Computed values

CaAs2O6 [P-31m] by r2SCAN -> largest principal value of the r2SCAN BTE lattice thermal conductivity tensor at 300 K 21.79 W/mK, κ-weighted median phonon MFP (r2SCAN, BTE, 300 K) 35.2 nm, r2SCAN-BTE orientationally averaged lattice thermal conductivity at 300 K in the isotopically pure limit 17.28 W/mK, four-phonon contribution to the total scattering rate of heat-carrying phonons at 300 K (BTE, r2SCAN) 3 %
SnTiBa2O6 [Fm-3m, #225], temperature: 300 by r2SCAN -> largest principal value of the r2SCAN BTE lattice thermal conductivity tensor at 300 K 8.21 W/mK, lattice contribution to the thermal conductivity along the least conducting axis at 300 K, calculated by solving the BTE with the r²SCAN functional 8.21 W/mK, lattice thermal conductivity anisotropy ratio κ_max/κ_min at 300 K (BTE, r2SCAN) 1.00, r2SCAN-BTE orientationally averaged lattice thermal conductivity at 300 K in the isotopically pure limit 8.28 W/mK, mean phonon Γ/ω at 300 K (r2SCAN BTE) 2.1 %, off-diagonal fraction κOD/κL at 300 K (BTE, r2SCAN) 6 %
Th2CO2 [P-3m1, #164], temperature: 300 by r2SCAN -> largest principal value of the r2SCAN BTE lattice thermal conductivity tensor at 300 K 6.70 W/mK, r2SCAN-BTE orientationally averaged lattice thermal conductivity at 300 K in the isotopically pure limit 6.67 W/mK, four-phonon contribution to the total scattering rate of heat-carrying phonons at 300 K (BTE, r2SCAN) 11 %, κ-weighted median phonon MFP (r2SCAN, BTE, 300 K) 21.2 nm
RhZn3CuO5 [P3m1, #156], temperature: 300 by r2SCAN -> largest principal value of the r2SCAN BTE lattice thermal conductivity tensor at 300 K 31.28 W/mK, r2SCAN-BTE orientationally averaged lattice thermal conductivity at 300 K in the isotopically pure limit 28.50 W/mK, four-phonon contribution to the total scattering rate of heat-carrying phonons at 300 K (BTE, r2SCAN) 11 %, κ-weighted median phonon MFP (r2SCAN, BTE, 300 K) 63.1 nm, lattice thermal conductivity enhancement on isotopic purification at 300 K (r2SCAN) 8.4 %
Al2BaSi2O8 [R-3, #148], temperature: 300 by r2SCAN -> largest principal value of the r2SCAN BTE lattice thermal conductivity tensor at 300 K 8.00 W/mK, r2SCAN-BTE orientationally averaged lattice thermal conductivity at 300 K in the isotopically pure limit 6.30 W/mK, four-phonon contribution to the total scattering rate of heat-carrying phonons at 300 K (BTE, r2SCAN) 9 %, κ-weighted median phonon MFP (r2SCAN, BTE, 300 K) 10.7 nm
anatase TiO2, temperature: 300 by r2SCAN -> largest principal value of the r2SCAN BTE lattice thermal conductivity tensor at 300 K 11.91 W/mK, r2SCAN-BTE orientationally averaged lattice thermal conductivity at 300 K in the isotopically pure limit 10.34 W/mK, four-phonon contribution to the total scattering rate of heat-carrying phonons at 300 K (BTE, r2SCAN) 13 %, κ-weighted median phonon MFP (r2SCAN, BTE, 300 K) 24.4 nm
spinel MgRh2O4 [Fd-3m], temperature: 300 by r2SCAN -> largest principal value of the r2SCAN BTE lattice thermal conductivity tensor at 300 K 55.21 W/mK, r2SCAN-BTE orientationally averaged lattice thermal conductivity at 300 K in the isotopically pure limit 56.13 W/mK, four-phonon contribution to the total scattering rate of heat-carrying phonons at 300 K (BTE, r2SCAN) 3 %, κ-weighted median phonon MFP (r2SCAN, BTE, 300 K) 206.6 nm, lattice thermal conductivity along the a axis at 300 K from the Boltzmann transport equation with r2SCAN 55.21 W/mK, lattice thermal conductivity along the b axis at 300 K (BTE, r2SCAN) 55.21 W/mK
PtCs2P2 [Cmcm, #63], temperature: 300 by r2SCAN -> largest principal value of the r2SCAN BTE lattice thermal conductivity tensor at 300 K 0.86 W/mK, lattice contribution to the thermal conductivity along the least conducting axis at 300 K, calculated by solving the BTE with the r²SCAN functional 0.40 W/mK, lattice thermal conductivity anisotropy ratio κ_max/κ_min at 300 K (BTE, r2SCAN) 2.17, r2SCAN-BTE orientationally averaged lattice thermal conductivity at 300 K in the isotopically pure limit 0.60 W/mK, mean phonon Γ/ω at 300 K (r2SCAN BTE) 4.8 %, off-diagonal fraction κOD/κL at 300 K (BTE, r2SCAN) 15 %